At the HSE level, the (1 0 0) face of WRh2Cu in No. 139 (thickness t = 5.8 Å) (remark: doubtful: it includes the strain energy of another functional's geometry) shows a surface energy of 2.86 J/m2.